Calculated properties

Calculations on the (1 1 0) Fe1 Ir2 Rh1 surface [Pmm2] (8.7 Å thin film) with rev-vdW-DF2 (remark: not the ground state) yield a DOS within ~0.2 eV of E_F of 1.314 states/eV per atom, a spin polarization ratio near the Fermi energy of -8.83 % and a largest atomic spin magnetic moment of 2.762 μB. With HSE12s, we obtain for a (101)-oriented slab of Nb2 Pt1 (approx. thickness 12 Å, Hf instead of the outermost Nb) a DOS within ~0.2 eV of E_F of 0.820 states/eV per atom. With PBEsol, we obtain for C3 Se2 Y6 [C2/m] a DOS within ~0.4 eV of E_F of 0.402 states/eV per atom. With r2SCAN+D3(BJ), we obtain for the (110) surface of Zr4AuIn3 [P4/mmm] (4.4 Å film) a surface energy per unit area of 1.6 J m⁻². Calculations on I6 Mn1 Sb1 Tl1 [P312] with PBEsol yield a Debye temperature Θ_D from the average sound velocity of 102.6 K. In the lab, MoTe2 (P63/mmc) shows an ionisation energy of 4.9 eV ((0001) face, photoemission). Calculations on a sheet of MoTe2 [P-6m2] (2 layers) with LDA yield an ionization potential (IP) of 5.1 eV. With HSE06, we obtain for SrUO4 [R-3m] a computed energy band gap of 3.5 eV. With PBEsol+DMFT, we obtain for the (11-20) surface of CoCu [R-3m] (3.7 Å film) a maximum dynamically screened moment of a d shell in the paramagnetic state of 1.442 μB, a max. instantaneous d moment of 1.809 μB and an effective mass enhancement of 3.976. With HSE06, we obtain for Ta-site Ti (site 1 of 2) in Nb1 O10 Ta2 V1 [Amm2] (site fraction 1/4) a computed largest E_g near the Fermi energy of 2.636 eV, a computed energy of the lowest unoccupied state relative to the highest occupied state of 0.000 eV, a total spin moment per cell of 1 μB and a largest atomic spin magnetic moment of 0.156 μB. With PBEsol, we obtain for the (100) surface of LuVO3 [Pnma] (11.1 Å film) a magnetic moment of 0.4 μ_B/atom. Calculations on N-site C (next to 3 Al and 1 Ga) in Al2 Ga3 In2 N7 [Cm] (site fraction 1/21) with optB86b-vdW yield a total spin moment per cell of 0.998 μB and a largest atomic spin magnetic moment of 0.271 μB. With r2SCAN+D3(BJ), we obtain for Bi3 Ca4 F4 Sb1 Se8 [I4mm] an energy relative to the composition-weighted average of CaBiSe₂F and CaSbSe₂F in their P4/nmm forms of 2.304 meV/atom. Calculations on the (1 1 0) Nb1 Zn5 Zr4 surface [P4/mmm] (4.8 Å thin film) with HSE06 (remark: doubtful: it includes the strain energy of another functional's geometry) yield a surface energy per unit area of 1.8 J m⁻². With r2SCAN, we obtain for As4 Sc5 Se1 [Immm] a unit-cell parameter a of 3.871 Å, a cell parameter along the b axis of 5.464 Å and a c lattice constant of 19.36 Å. With r2SCAN+D3(BJ)-ATM, we obtain for the (100) surface of Cu8Si [I4/mmm] (15.0 Å film) a surface energy per unit area of 2.0 J m⁻². With HSE06, we obtain for a nanosheet of Ca1 Ge2 P2 [R-3m] (1 monolayer) (remark: doubtful: it includes the strain energy of another functional's geometry) a formation energy of -0.4 eV/atom. Calculations on a (100)-oriented slab of dinickel silicide (Ni₂Si) (approx. thickness 8 Å, Pt instead of the outermost Ni) with PBEsol yield a DOS within ~0.2 eV of E_F of 0.397 states/eV per atom. With r2SCAN+rVV10, we obtain for a neutral Zn-on-Cu antisite (site 1 of 4) in Cu9 Ga2 Zn1 [P4/mmm] (48-atom supercell, referenced to the pure elements) a defect formation enthalpy ΔH_f of 0.0 eV. With r2SCAN, we obtain for As2 Ba1 Ca1 [P-6m2] a C44 of 27.26 GPa, a Poisson's ratio (Voigt–Reuss–Hill average) of 0.248, a longitudinal sound speed in the polycrystalline material of 4.215 km s⁻¹, a polycrystalline transverse sound velocity of 2.440 km s⁻¹ and a Debye temperature Θ_D from the average sound velocity of 255.1 K. With vdW-DF2, we obtain for a (3 1 1) slab of purple plague (AuAl₂) [Fm-3m] (16.3 Å thin film) a DOS within ~0.2 eV of E_F of 0.414 states/eV per atom. With r2SCAN-L, we obtain for a neutral Sn-on-Zr antisite (14-fold site) in Al2 Sn1 Zr5 [Fmmm] (32-atom supercell, referenced to the pure elements) (remark: doubtful: it includes the strain energy of another functional's geometry) a defect formation enthalpy ΔH_f of 0.3 eV. With SevenNet-l3i5 (machine-learned potential), we obtain for Pd-site Zn (12-fold site) in P2 Pd7 Sn1 [Fmmm] (site fraction 1/21) a substitution energy of 0.4 eV. With PBEsol+DMFT, we obtain for Ca-site Sr in Ca1 O4 Ti2 [Cmcm] (site fraction 1/6) a maximum dynamically screened moment of a d shell in the paramagnetic state of 0.230 μB and a max. instantaneous d moment of 1.341 μB. Calculations on a (001)-oriented slab of yttria (Y₂O₃) (approx. thickness 13 Å, Gd instead of the outermost Y) with PBEsol yield an electron affinity (EA) of 1.9 eV. With SevenNet-l3i5 (machine-learned potential), we obtain for Al4 Co1 Ru3 [I4/mmm] a V/N of 13 Å³ per atom. Calculations on the (10-10) Ni5 Pd1 surface [P-3m1] (4.4 Å thin film) with HSE06 (remark: doubtful: it includes the strain energy of another functional's geometry) yield a surface energy per unit area of 1.7 J m⁻². Calculations on the (1 1 0) Co1 Hf1 In1 Ni1 surface [F-43m] (4.4 Å thin film) with PBEsol yield a mean nearest-neighbour distance of 2.466 Å, an extent of the slab's atomic coordinates along the surface normal of 2.612 Å and a shortest interatomic distance of 2.376 Å. With PBEsol+DMFT, we obtain for C1 Mn2 Zn1 [R-3m] a maximum dynamically screened moment of a d shell in the paramagnetic state of 1.886 μB and a max. instantaneous d moment of 2.581 μB. With r2SCAN, we obtain for a (0 1 0) slab of rhodium(III) sulfide (Rh₂S₃) [Pbcn] (6.0 Å thin film) a vacuum work function of 5.5 eV. Calculations on the (0 1 0) Ag1 Ni3 Sn3 surface [Cm] (4.1 Å thin film) with WC (remark: doubtful: it includes the strain energy of another functional's geometry) yield a surface energy per unit area of 1.3 J m⁻². Calculations on Au substituting for Rh in ZrRhP [Pnma] (1 in 8) with HSE06 yield a substitution energy of 3.0 eV. With MACE-MPA-0 (machine-learned potential), we obtain for Br3 Cs1 In1 [R-3] a C44 of 7.44 GPa, a Poisson's ratio (Voigt–Reuss–Hill average) of 0.335, a longitudinal sound speed in the polycrystalline material of 2.249 km s⁻¹, a polycrystalline transverse sound velocity of 1.120 km s⁻¹ and a Debye temperature Θ_D from the average sound velocity of 109.2 K.